Computed values

With EAM (force field), we obtain for PtNiCuAl₂ (space group P3m1) an atomic volume of 14.6 A^3/atom.
Calculations on Mg at the In position (Mg_In) in Y₂ScInN₄ (space group I4̄m2) (substitution level 1/4) with DFT (PBEsol) yield a substitution energy of -0.81 eV.
With DFT-LDA, we obtain for the L12 Fe₃Ge (111) surface (t_film = 10.5 Å) a DOS within ~0.2 eV of E_F of 0.723 states/eV per atom, a degree of spin polarisation around E_F of -40.04 % and a largest on-site spin moment of 2.485 Bohr magnetons.
With DFT (PBE), we obtain for the TiCrSe₂ (101̄0) surface (space group P3̄m1) (t_film = 9.5 Å) a DOS within ~0.2 eV of E_F of 0.577 states/eV per atom, a degree of spin polarisation around E_F of 20.63 % and a largest on-site spin moment of 3.434 Bohr magnetons.
Calculations on Nb at the Ti position (Nb_Ti) in ordered Hf₀.₅Ti₀.₅O₂ (space group P2₁2₁2) (substitution level 1/4) with DFT (PBEsol) yield a total magnetization of the cell of 1 Bohr magnetons and a largest on-site spin moment of 0.219 Bohr magnetons.
Calculations on the ordered Si₀.₅Ge₀.₅ (010) surface (space group Amm2) (slab thickness 5.9 Å, H-passivated) with HSE06 hybrid DFT yield a calculated smallest valence-to-conduction band gap at the same k-point of 2.096 eV.
Calculations on the InGaAl₂P₄ (010) surface (space group Cm) (t_film = 7.9 Å) with r2SCAN meta-GGA yield an ionization potential (IP) of 5.82 eV.
Calculations on FePtSi₂ (space group P2₁) with PET-OMat-S (machine-learned potential) yield a bulk modulus K of 197 GPa.
With DFT (PBEsol), we obtain for S substituting for Cl in a sheet of YCl (25% S) (remark: doubtful) a workfunction of 3.91 eV.
With PBE+D3, we obtain for Bi4TeSe2 (space group C2/m) (remark: doubtful: it includes the strain energy of another functional's geometry) a mixing enthalpy with respect to R3̄m Bi₄Te₃ and R3̄m Bi₄Se₃ of 15.29 meV atom⁻¹.
With r2SCAN meta-GGA, we obtain for In₄P₂AsSb (space group R3m) a length of lattice vector a of 4.323 Å and a unit-cell parameter c of 42.52 Å.
Calculations on NaCoF4 (space group Cmmm) with PBEsol+U yield a G_H of 15.48 GPa, a VRH Young's modulus of 42.28 GPa, a largest on-site spin moment of 3.245 Bohr magnetons, a ν (Hill average) of 0.365, a speed of sound (longitudinal, polycrystalline) of 4.618 km/s and an aggregate shear-wave velocity V_S of 2.127 km/s.
Calculations on Li₂GaAlO₄ (space group C2/m) with DFT (PBEsol) yield a length of lattice vector a of 9.685 Å, a b-axis lattice constant of 2.858 Å and a unit-cell parameter c of 4.965 Å.
Calculations on W₂MoS₃Se₃ (space group Cm) with optB88-vdW yield a hole conductivity effective mass (directional harmonic mean) of 0.775 m₀.
Calculations on the VAlO₃ (0001) surface (space group R3̄) (t_film = 13.6 Å) with DFT (PBEsol) yield a DOS within ~0.2 eV of E_F of 0.685 states/eV per atom, a degree of spin polarisation around E_F of 99.67 % and a largest on-site spin moment of 1.315 Bohr magnetons.
With HSE06@PBE, we obtain for ordered InTe₀.₅Se₀.₅ (space group Cm) a calculated smallest valence-to-conduction band gap at the same k-point of 0.831 eV.